Simulation summary

| Crystal | Case | Functional | Remark | HOMO level of the slab before the etch step (E<sub>vac</sub> = 0) [eV] | Energy of the lowest unoccupied state of the initial slab, referenced to vacuum [eV] | Change in outward dipole moment per cell from the initial surface to the transition state [e Å] |
|---|---|---|---|---|---|---|
| GeO<sub>2</sub>(110) (rutile, P4_2/mnm, clean surface) | etch step SOCl2(g) → Cl (on 1 Ge) + SOCl (on 1 Ge and 1 O) (SOCl2 breaking its S-Cl bond), supercell cross-section 1.07 nm² | r2SCAN+rVV10 | sensitive to the slab's thickness | -8.28 | -6.02 | 0.23 |